Computed values

At the PBEsol level, cubic NiHfSi [F-43m, no. 216] shows a bulk modulus of 168 GPa.